With revPBE, we obtain for PbMgSeTe (P3m1, No. 156) a mean electron mass of 0.36 electron masses.
With DFT (PBE), we obtain for CaBi2SnO6 (R-3, No. 148) a mean electron mass of 0.59 electron masses.
Calculations on ordered MgGe0.5Si0.5O3 (Cc, No. 9) (+3.6% strain applied along the [010] axis) with DFT (PBEsol) yield a mean electron mass of 0.43 electron masses.
With DFT (PBE), we obtain for AuSbS2 (C2/c, No. 15) a mean electron mass of 0.55 electron masses.
With DFT (PBEsol), we obtain for BaPbZr2O6 (Pmm2, No. 25) a mean electron mass of 0.68 electron masses.
With PBE+U, we obtain for Sr2TiSnO6 (P4/mmm, No. 123) (P = 2 GPa) (remark: doubtful: the k-points may have missed a band edge, or a crossing of bands) a mean electron mass of 0.47 electron masses.
With PBE+D3(BJ), we obtain for Ga2AlPAs2 (Pm, No. 6) (ε_biax = +2% in the (001) plane, all other strains zero) a mean electron mass of 0.06 electron masses.
With DFT (PBE), we obtain for ZrSi2O6 (C2, No. 5) (at the lattice parameters of GeSi2O6) a mean electron mass of 0.64 electron masses.
Calculations on MgZnO2 (P3m1) with DFT (PBE) yield a mean electron mass of 0.26 electron masses.
Calculations on ordered Sn0.25Ge0.5Si0.25O2 (C2/m, No. 12) with DFT (PBEsol) yield a mean electron mass of 0.26 electron masses.
With RPBE, we obtain for rock-salt MgS (Fm-3m) a mean electron mass of 0.35 electron masses.
With revPBE, we obtain for monoclinic ZrO2 a mean electron mass of 1.44 electron masses.
Calculations on ordered Mg0.6Zn0.4O (R-3m, No. 166) with vdW-DF2 yield a mean electron mass of 0.30 electron masses.
Calculations on In3GaP4 (Cm) (+1% biaxial strain in the (100) plane) with DFT (PBE) yield a mean electron mass of 0.05 electron masses.
Calculations on SnSi6C7 (R3m, No. 160) ((11-20) biaxial strain, ε = +2%) with GFN1-xTB (tight binding) (remark: doubtful) yield a mean electron mass of 0.83 electron masses.
With DFT (PBE), we obtain for Al3PAs2 (P3m1, No. 156) (sheared by +3% between the [11-20] and [0001] axes) a mean electron mass of 0.34 electron masses.
Calculations on Sb2AsPO10 (C2, No. 5) with DFT (PBE) yield a mean electron mass of 0.53 electron masses.
With DFT (PBEsol), we obtain for ScGa3Al2As6 (P3m1, No. 156) (remark: doubtful) a mean electron mass of 0.51 electron masses.
Calculations on YSi2NbO8 (I-4) with DFT (PBE) (remark: doubtful: the k-points may have missed a band edge, or a crossing of bands) yield a mean electron mass of 4.48 electron masses.
Calculations on TiSiO4 (Cmmm, No. 65) with mBJ yield a mean electron mass of 1.09 electron masses.
Calculations on rock-salt SrTe (Fm-3m) (+1.6% biaxial strain in the (001) plane) with DFT (PBEsol) (remark: doubtful) yield a mean electron mass of 0.35 electron masses.
With PBE+D3(BJ), we obtain for WS2 (P6_3/mmc, No. 194) (+1.5% strain along the [1-100] axis, no transverse cell relaxation) (remark: doubtful) a mean electron mass of 0.54 electron masses.
With DFT-LDA, we obtain for Ge2Bi2Te5 (Cm, No. 8) (ε_biax = +2% in the (010) plane, all other strains zero) (remark: doubtful: the gap is so narrow that the bands may be inverted) a mean electron mass of 0.19 electron masses.
With r²SCAN+rVV10, we obtain for α-Hg2MoO4 (C2/c) (+2.4% uniaxial strain along [001]) a mean electron mass of 0.58 electron masses.